First-principles data

Compound; Space group; System; Theory; Result
Ni3Mo; Pmmn; [010], [001] shear strain component = +0.75%; RPBE; "electronic DOS in a window of about ±0.2 eV centered on the Fermi energy 0.865 states/eV per atom; E_strained − E_unstrained 0.204 meV per atom; τ_shear 0.737 GPa"
Cu2BrI; R3m; -; PET-OMat-S (machine-learned potential); "modulus of rigidity (Hill average) 11.96 GPa; polycrystalline Young's modulus (Hill) 32.71 GPa; stiffness matrix element C11 62.91 GPa; stiffness matrix element C12 32.42 GPa; stiffness matrix element C13 28.97 GPa; stiffness matrix element C33 64.91 GPa"